DFT results

rev-vdW-DF2 predicts that the band of the O-H stretch of weakly hydrogen-bonded OH bonded to Si (3 modes per cell) at the reacting site after the step O-SiMe3* + Al2Me6 → O-Al2Me5* + SiMe4 (earlier: SiMe3(NMe2) binds at O-H and loses NMe2 as HNMe2) on α-cristobalite SiO₂(101) with a single-silanol density of 4.9 nm⁻² (1.6 nm² surface cell) (remark: such values missed their lab check in r2SCAN+rVV10; the product may have lower forms) has an intensity-weighted ⟨ν̃_harm⟩ of 3589 cm^-1.